Computed values

trigonal Cs1 F6 Hf1 Li1 [P-31c, trigonal]
functional: r²SCAN
hole mass (in the ab plane): 6.2 m_e
hole mass (along c): 2.8 m_e

triclinic C$_{14}$H$_{10}$Co$_2$O$_{10}$ [P-1, triclinic]
functional: r2SCAN+rVV10
electrons per atom (filled shells, O 2p): 4.4
band centre from the valence band top (filled shells, O 2p): -5.26 eV

orthorhombic Au1 La2 N1 [Pnma, orthorhombic]
functional: r2SCAN+rVV10
absorption of a small sphere in water (400 to 700 nm): 23 μm²/μm³
absorption of a small sphere in water (700 to 1350 nm): 11 μm²/μm³

triclinic C$_{14}$H$_{10}$O$_2$N$_4$ [P-1, triclinic]
functional: r2SCAN+rVV10
electrons per atom (filled shells, C 2p): 2.6
band centre from the valence band top (filled shells, C 2p): -5.06 eV
electrons per atom (filled shells, H 1s): 0.7
band centre from the valence band top (filled shells, H 1s): -5.91 eV
electrons per atom (filled shells, O 2p): 4.1
band centre from the valence band top (filled shells, O 2p): -4.79 eV

orthorhombic Fe3 Ga1 La3 [Cmcm, orthorhombic]
functional: r²SCAN
states at the Fermi level per eV per atom of its element (La 5d): 0.53
states at the Fermi level per eV per atom of its element (La 4f): 0.071
states at the Fermi level per eV per atom of its element (Fe 3d): 0.69
states at the Fermi level per eV per atom of its element (Ga 4s): 0.017
states at the Fermi level per eV per atom of its element (Ga 4p): 0.31

monoclinic N1 P2 S3 Y6 [C2/m, monoclinic]
functional: r²SCAN
interband ε2 (0.5 eV): 56
interband ε2 (0.75 eV): 18
interband ε2 (1 eV): 10
interband ε2 (1.25 eV): 6.3
interband ε2 (1.5 eV): 3.5
interband ε2 (2 eV): 1.6

FeVO3 [P21/c]
functional: HSE06
calculated band gap: 1.96 eV

hexagonal hafnium(III) nitride (HfN) [P6$_3$/mmc, hexagonal]
functional: r²SCAN
field gradient Vzz (N): -0.66 ×10²¹ V/m²
field gradient's asymmetry (N): 0.00
quadrupole coupling size (N): 0.328 MHz
highest NQR line (N): 0.246 MHz

TlCa2PuCl8 [P2/m]
functional: HSE06
calculated band gap: 3.25 eV

VIr [Cmmm]
functional: r²SCAN
electrons per atom (filled shells, V 3d): 3.9
band centre from the Fermi level (filled shells, V 3d): -2.46 eV
electrons per atom (filled shells, Ir 5d): 7.9
band centre from the Fermi level (filled shells, Ir 5d): -3.82 eV

tetragonal Bi4 La2 Zn1 [P-4m2, tetragonal]
functional: r2SCAN+rVV10
unscreened plasma energy of free electrons: 4.69 eV
least unscreened plasma energy over polarisations: 2.19 eV
lowest plasmon: 13.15 eV
sunlight absorbed by an opaque piece: 47 %
daylight through a 10 nm film: 25 %
width of hyperbolic range: 0.13 eV

monoclinic Br8 Ra3 Rb2 [C2/m, monoclinic]
functional: r2SCAN+rVV10
nearest neighbours (Ra–Br): 3.25 Å
nearest neighbours (Rb–Br): 3.42 Å

cubic Fr1 Pa1 S3 [Pm-3m, cubic]
functional: r2SCAN+rVV10
nearest neighbours (Pa–S): 2.64 Å
nearest neighbours (Fr–S): 3.74 Å

tetragonal Ag1 Cu2 Y3 [P4/mmm, tetragonal]
functional: r²SCAN
resistivity times mean free path along worst axis: 14.8 ×10⁻¹⁶ Ω m²

tetragonal Ir5 Mg3 Si2 [P4/mbm, tetragonal]
functional: r²SCAN
plasma frequency: 3.84 eV
rms Fermi velocity: 5.74 ×10⁵ m/s
resistivity times mean free path: 20.8 ×10⁻¹⁶ Ω m²
lowest plasma frequency: 2.99 eV
highest plasma frequency: 5.14 eV
resistivity times mean free path along best axis: 11.3 ×10⁻¹⁶ Ω m²

monoclinic Ba2 Ge1 O2 S2 [P2$_1$/m, monoclinic]
functional: r2SCAN shifted to the HSE06 gap
refractive index at 589 nm (along b): 2.01
refractive index at 589 nm (nearly perpendicular to the bc plane): 2.06
refractive index at 589 nm (at 5° from c): 2.17

monoclinic La1 Mn5 O13 Sr4 [P2/m, monoclinic]
functional: HSE06
sizes of the largest moments within atomic spheres (Mn): 3.33 μB

Zr3Rh4Al8 [Fm-3m]
functional: r²SCAN
elastic constant (C11): 268 GPa
elastic constant (C12): 106 GPa
elastic constant (C44): 110 GPa

MnCrVS4 [Cm]
functional: r²SCAN
formation energy: -1.09 eV/atom

botallackite (dicopper chloride trihydroxide)
functional: r2SCAN+rVV10
bulk over shear modulus: 2.02
longitudinal sound speed: 4.72 km/s
transverse sound speed: 2.58 km/s
mean sound speed: 2.87 km/s
Debye temperature: 388 K
minimum lattice thermal conductivity: 1.1 W/(m K)

hexagonal Er1 Pd1 Sn1 [P-62m, hexagonal]
functional: r²SCAN
states at Fermi level with spin-orbit coupling: 0.33 per eV per atom

tetragonal Ba1 Cu2 Si2 [I4/mmm, tetragonal]
functional: r²SCAN
absorption of a small sphere in water (400 to 700 nm): 19 μm²/μm³
absorption of a small sphere in water (700 to 1350 nm): 10 μm²/μm³

tetragonal Ca1 Cr2 O6 S2 Sr4 [P-4m2, tetragonal]
functional: r²SCAN
mean Bader basin volume (Sr): 16.6 Å³
mean Bader basin volume (Ca): 15.3 Å³
mean Bader basin volume (Cr): 8.4 Å³
mean Bader basin volume (O): 13.6 Å³
mean Bader basin volume (S): 35.4 Å³

tetragonal As2 Mg1 Ni7 [I4/mmm, tetragonal]
functional: r²SCAN
states at the Fermi level: 0.40 per eV per atom